First-principles data

[r²SCAN] C2FeMnSc (No. 119): electrons per atom (filled shells, C 2p) = 3.4, band centre from the Fermi level (filled shells, C 2p) = -4.89 eV
[r²SCAN] cadmium oxide (No. 176): electron density of states mass = 0.16 m_e, effective density of conduction states at 300 K = 1.6e+18 per cm³, distance to the next conduction band = 3.43 eV, hole mass = 0.93 m_e, hole density of states mass = 1.6 m_e, effective density of valence states at 300 K = 5.1e+19 per cm³
[r²SCAN] As2AuSn (No. 12): states at the Fermi level = 0.28 per eV per atom
[r²SCAN] InNi4Sc (No. 216): energy of formation = -0.40 eV/atom
[r²SCAN] Li3InRh2O6 (C2/m): nearest neighbours (Li–O) = 2.03 Å, nearest neighbours (Rh–O) = 2.07 Å, nearest neighbours (In–O) = 2.17 Å
[r2SCAN+rVV10] C4H6S4 (No. 14): shear modulus = 6.3 GPa, Young's modulus = 16.4 GPa, Poisson ratio = 0.29, density = 1.73 g/cm³, hydrostatic bulk modulus = 12.7 GPa, universal anisotropy index = 3.0
[r2SCAN+U] Ag2Br8PbPu (No. 2): sizes of spin moments (with spin-orbit coupling, Pu) = 3.89 μB, net spin moment (with spin-orbit coupling) = 3.87 μB per formula unit
[r²SCAN] Ba3LuIr2O9 (P63/mmc): states at the Fermi level per eV per atom of its element (Ba 5d) = 0.044, states at the Fermi level per eV per atom of its element (Lu 5d) = 0.020, states at the Fermi level per eV per atom of its element (Lu 4f) = 0.017, states at the Fermi level per eV per atom of its element (Ir 5d) = 0.98, states at the Fermi level per eV per atom of its element (O 2p) = 0.22
[r²SCAN] MgO8RbRu2 (No. 147): net moment = 0.25 μB/atom
[r²SCAN] Fe3PtRh4 (No. 51): largest spin moment within a sphere = 3.43 μB, best other order less best altermagnet = -48 meV per magnetic atom
[r²SCAN] K2O26PdS8 (No. 2): electron mass (along b) = 43 m_e
[r²SCAN] Al2In2RhSr (No. 51): volume = 21.6 Å³/atom